## InGaAlN$_{3}$ [P3m1], (11$\bar{2}$0) surface, 8.1 Å thick film
vdW-DF2 results
calculated smallest direct gap: 1.003 eV

## alpha-cristobalite GeO2 [P41212], (100) surface, 5.0 Å film
HSE06@PBE results
calculated smallest direct gap: 5.504 eV
lab value: bulk GeO2 (rutile, P42/mnm): band gap 4.68 eV